Simulation summary

According to ωB97M-V//r2SCAN+rVV10, the reaction O-H* + MoO2Cl2 → O-MoO2Cl* + HCl at a full inhibitor layer of ethanol (bound by EtOH + OH* → C2H5O* + H2O; 3.4 per nm²), less one molecule per cell, on Mo native oxide, modeled as a-MoO3 with 4.1 OH/nm² (1.46 nm² cell) (remark: not checked against measurements; one patch of a glass that a learned potential made) has a ΔE, separated reactants → adsorbed products of -0.34 eV.
According to HSE06-D3(BJ)//r2SCAN+rVV10, the reaction BuSH → SBu* + H* (by S-H scission; BuSH = butanethiol) on OH-covered m-HfO2(-111) (terminal hydroxyls: 2.3 nm⁻², bridging hydroxyls: 2.3 nm⁻²) (1.31 nm² cell) (remark: not checked against measurements) has a ΔE, separated reactants → adsorbed products of -1.35 eV.
According to ωB97M-V//r2SCAN+rVV10, the reaction C4H10O3P* + H2 → BuPO3H2 + H* at a full inhibitor layer of butylphosphonic acid (bound by BuPO3H2 + H* → PC4H10O3* + H2; 5.1 per nm²) on H-passivated Si(100)-2×1 with each dimer atom bonded to one H (1.18 nm² cell) (remark: r2SCAN+rVV10 missed its lab check on layers' densities and losses) has a reaction energy between isolated reactants and isolated products of 1.67 eV.
At the optB88-vdW//r2SCAN+rVV10 level, the reaction MoCl5 → MoCl4* + Cl* on Mo(110), with half a layer of O in threefold hollows (2×1) (1.12 nm² cell) (remark: not checked against measurements) shows a ΔE, separated reactants → adsorbed products of -3.72 eV.
At the RPBE//r2SCAN+rVV10 level, the reaction Ru(tmm)(CO)3 → Ru(tmm)(CO)2* + CO* (Ru(tmm)(CO)3 = tricarbonyl(trimethylenemethane)ruthenium) on pristine Cu(110) (1.08 nm² cell) (remark: not checked against measurements) shows a ΔE, separated reactants → adsorbed products, annealed surface of 0.62 eV.
At the rev-vdW-DF2//r2SCAN+rVV10 level, the reaction Ru(tmm)(CO)3 → Ru(tmm)(CO)2* + CO* (Ru(tmm)(CO)3 = tricarbonyl(trimethylenemethane)ruthenium) on W(110), with half a layer of O in threefold hollows (2×1) (1.13 nm² cell) (remark: not checked against measurements) shows a ΔE, separated reactants → adsorbed products of -1.03 eV.
According to rev-vdW-DF2//r2SCAN+rVV10, the reaction MoCl5 → MoCl4* + Cl* at a full inhibitor layer of octylphosphonic acid (bound by OctPO3H2 → OctPO3H2*; 4.5 per nm²), less one molecule per cell, on a-Al2O3 slab with 7.2 surface OH per nm² (1.11 nm² cell) (remark: not checked against measurements; a product has no bond to the surface, and might desorb; a surface atom is drawn up, over an unknown barrier; one patch of a glass that a learned potential made; the reference layer relaxed to a lower form; the slab has a lower form) has a ΔE, separated reactants → adsorbed products of -0.88 eV.
According to optB88-vdW//r2SCAN+rVV10, the reaction Ru(dmpd)* + H2 → RuH* + Hdmpd on β-Si3N4(0001) with 6.0 OH and 6.0 NH per nm², carrying the product of O-H* + Ru(dmpd)2 → O-Ru(dmpd)* + Hdmpd (1.50 nm² cell) (remark: not checked against measurements; the precursor's own reaction is doubtful; the slab has a lower form) has a ΔE, separated reactants → adsorbed products of -0.08 eV, a reaction energy between isolated reactants and isolated products of 2.92 eV, an E(separated products) − E(separated reactants), with the surface annealed of 2.50 eV and an energy required to desorb the gaseous product of 3.00 eV.
At the optB88-vdW//r2SCAN+rVV10 level, the reaction N-H* + MoO2Cl2 → N-MoO2Cl* + HCl on θ-phase TaN(0001) capped by one monolayer of NH in the next N positions (0.89 nm² cell) (remark: not checked against measurements; a structure isn't fully relaxed; its electronic state is in doubt) shows a ΔE, separated reactants → adsorbed products of -1.26 eV, a reaction energy between isolated reactants and isolated products of -0.91 eV and an energy required to desorb the gaseous product of 0.35 eV.
According to rev-vdW-DF2//r2SCAN+rVV10, the reaction HfCl4 → HfCl3* + Cl* at a full inhibitor layer of butylsilane (bound by SiH3(nBu) → SiC4H10* + H2; 6.3 per nm²), less one molecule per cell, on pristine Ru(0001) (1.57 nm² cell) (remark: not checked against measurements; the inhibitors move aside, over an unknown barrier; the reference layer relaxed to a lower form) has a ΔE, separated reactants → adsorbed products of 0.98 eV.
At the optB88-vdW//r2SCAN+rVV10 level, the reaction Si-H* + MoF6 → Si-F* + MoHF5 on H-terminated 4H-SiC(0001) (one H per surface Si atom) (0.98 nm² cell) (remark: not checked against measurements; on the hexagonally stacked one of this polytype's two terraces) shows a ΔE, separated reactants → adsorbed products of -0.39 eV, a reaction energy between isolated reactants and isolated products of 0.02 eV and an energy required to desorb the gaseous product of 0.41 eV.
According to optB88-vdW//r2SCAN+rVV10, the reaction Ru(EtCp)* + H2 → RuH* + EtCpH on TiN(111), with a full layer of O in the places of the next N, and H on one O in three, carrying the product of O-H* + Ru(EtCp)2 → O-Ru(EtCp)* + EtCpH (0.93 nm² cell) (remark: not checked against measurements; a structure isn't fully relaxed; the precursor's own reaction is doubtful) has a ΔE, separated reactants → adsorbed products of 0.56 eV, a reaction energy between isolated reactants and isolated products of 2.68 eV and an energy required to desorb the gaseous product of 2.12 eV.